r2SCAN predicts that polar orthorhombic ZrO₂ (space group 29) with cation-site Al at 6.25% and compensating O vacancies on 1.56% of the O sublattice ((111) film at +2% biaxial strain, one quasi-random Zr30Al2O63 cell, single domain, axis 1 the long one and 3 along the polarization as counted from fluorite) (remark: not checked against measurements) has an elastic tensor component C11 of 261 GPa, an elastic tensor component C22 of 333 GPa, an elastic tensor component C33 of 365 GPa, an elastic tensor component C23 of 115 GPa, an elastic tensor component C13 of 74 GPa and an elastic tensor component C12 of 87 GPa.

PBEsol predicts that wurtzite AlN with Ga on 33.3% of the cation sites (stress-free, one quasi-random Al32Ga16N48 cell, single domain) (remark: not checked against measurements) has an elastic tensor component C11 of 365 GPa, an elastic tensor component C12 of 133 GPa, an elastic tensor component C13 of 101 GPa, an elastic tensor component C33 of 373 GPa and an elastic tensor component C44 of 102 GPa.

PBEsol predicts that polar orthorhombic (Pca21) HfO2 with Ce on 12.5% of the cation sites ((001) film at +2% biaxial strain, one quasi-random Hf28Ce4O64 cell, single domain, axis 1 the long one and 3 along the polarization as counted from fluorite) (remark: not checked against measurements) has an elastic tensor component C11 of 242 GPa, an elastic tensor component C22 of 352 GPa, an elastic tensor component C33 of 335 GPa, an elastic tensor component C23 of 115 GPa, an elastic tensor component C13 of 77 GPa and an elastic tensor component C12 of 83 GPa.

r²SCAN+rVV10 predicts that Al₀.₈₃Sc₀.₁₇N in the wurtzite structure with 2.08% of its cations and 2.08% of its nitrogen atoms removed to form compensating vacancies (stress-free, one quasi-random Al39Sc8N47 cell, single domain) has an elastic tensor component C11 of 326 GPa, an elastic tensor component C12 of 141 GPa, an elastic tensor component C13 of 113 GPa, an elastic tensor component C33 of 248 GPa and an elastic tensor component C44 of 101 GPa.

PBEsol gives polar orthorhombic (Pca21) ZrO2 with Si on 6.25% of the cation sites and Ce on 6.25% of the cation sites (stress-free, one quasi-random Zr28Si2Ce2O64 cell, single domain, axis 1 the long one and 3 along the polarization as counted from fluorite) (remark: not checked against measurements) an elastic tensor component C11 of 288 GPa, an elastic tensor component C22 of 317 GPa, an elastic tensor component C33 of 325 GPa, an elastic tensor component C23 of 118 GPa, an elastic tensor component C13 of 96 GPa and an elastic tensor component C12 of 105 GPa.

r2SCAN gives polar orthorhombic (Pca21) ZrO2 with Y on 6.25% of the cation sites and compensating vacancies on 1.56% of the O sites ((111) film at +2% biaxial strain, one quasi-random Zr30Y2O63 cell, single domain, axis 1 the long one and 3 along the polarization as counted from fluorite) (remark: not checked against measurements) an elastic tensor component C11 of 253 GPa, an elastic tensor component C22 of 353 GPa, an elastic tensor component C33 of 358 GPa, an elastic tensor component C23 of 108 GPa, an elastic tensor component C13 of 67 GPa and an elastic tensor component C12 of 87 GPa.

r2SCAN gives Zn/Zr co-substituted wurtzite AlN with cation-site fractions of 16.7% Zn and 16.7% Zr ((0001) film at +3% biaxial strain, one quasi-random Al32Zn8Zr8N48 cell, single domain) (remark: not checked against measurements) an elastic tensor component C11 of 280 GPa, an elastic tensor component C12 of 112 GPa, an elastic tensor component C13 of 113 GPa, an elastic tensor component C33 of 205 GPa and an elastic tensor component C44 of 107 GPa.

r2SCAN predicts that polar orthorhombic HfO₂ (space group 29) with cation-site Al at 12.5% and compensating O vacancies on 3.12% of the O sublattice ((111) film at -2% biaxial strain, one quasi-random Hf28Al4O62 cell, single domain, axis 1 the long one and 3 along the polarization as counted from fluorite) (remark: not checked against measurements; a more distorted form of the stress-free polar phase is lower) has an elastic tensor component C11 of 307 GPa, an elastic tensor component C22 of 382 GPa, an elastic tensor component C33 of 382 GPa, an elastic tensor component C23 of 137 GPa, an elastic tensor component C13 of 97 GPa and an elastic tensor component C12 of 137 GPa.

LDA gives polar orthorhombic Hf₀.₅Zr₀.₅O₂ (space group 29) with cation-site La at 6.25% and compensating O vacancies on 1.56% of the O sublattice ((111) film at +2% biaxial strain, one quasi-random Hf15Zr15La2O63 cell, single domain, axis 1 the long one and 3 along the polarization as counted from fluorite) (remark: not checked against measurements) an elastic tensor component C11 of 324 GPa, an elastic tensor component C22 of 356 GPa, an elastic tensor component C33 of 355 GPa, an elastic tensor component C23 of 118 GPa, an elastic tensor component C13 of 101 GPa and an elastic tensor component C12 of 122 GPa.

r2SCAN predicts that Sn-doped polar orthorhombic HfO₂ (Pca2₁) with Sn on 6.25% of cation sites ((111) film at +2% biaxial strain, one quasi-random Hf30Sn2O64 cell, single domain, axis 1 the long one and 3 along the polarization as counted from fluorite) (remark: not checked against measurements) has an elastic tensor component C11 of 202 GPa, an elastic tensor component C22 of 374 GPa, an elastic tensor component C33 of 370 GPa, an elastic tensor component C23 of 104 GPa, an elastic tensor component C13 of 31 GPa and an elastic tensor component C12 of 67 GPa.

HSE06 predicts that Sr/Zr co-substituted wurtzite AlN with cation-site fractions of 25% Sr and 25% Zr (stress-free, one quasi-random Al24Sr12Zr12N48 cell, single domain) (remark: not checked against measurements) has an elastic tensor component C11 of 206 GPa, an elastic tensor component C12 of 112 GPa, an elastic tensor component C13 of 96 GPa, an elastic tensor component C33 of 141 GPa and an elastic tensor component C44 of 65 GPa.

HSE06 gives vacancy-compensated Zn-doped wurtzite Al₀.₇₅Sc₀.₂₅N (Zn on 6.25% of cation sites, vacancies on 2.08% of N sites) (stress-free, one quasi-random Al33Sc12Zn3N47 cell, single domain) (remark: not checked against measurements) an elastic tensor component C11 of 305 GPa, an elastic tensor component C12 of 138 GPa, an elastic tensor component C13 of 120 GPa, an elastic tensor component C33 of 238 GPa and an elastic tensor component C44 of 94 GPa.